rev-vdW-DF2 predicts that the band of the bend of OH bonded to Mo and Si (one mode per cell) at the reacting site before the step O-H* + O-MoOCl3* → (O)2MoOCl2* + HCl (earlier: MoOCl4 binds at O-H and loses Cl as HCl) on amorphous SiO2 surface with 4.1 OH groups per nm² (slab model with a cell area of 1.5 nm²) (remark: not checked against measurements; one small patch, and a learned potential made the glass) has an infrared intensity (per cell, field normal to the surface) of 30 km/mol.
r²SCAN+rVV10 gives the band of the symmetric Mo-F stretch of F bonded to Mo (one mode per cell) at the reacting site after the step O-MoF5* + H2O → O-MoF4(OH)* + HF (earlier: MoF6 binds at O-H and loses F as HF) on hydroxylated (-111) face of monoclinic-phase HfO2 with singly coordinated OH at 2.3 nm⁻² and bridging OH at 2.3 nm⁻² (slab model with a cell area of 1.3 nm²) (remark: not checked against measurements; other bonds also changed, which the equation doesn't show; the product may have lower forms) an infrared intensity (per cell, field normal to the surface) of 81 km/mol.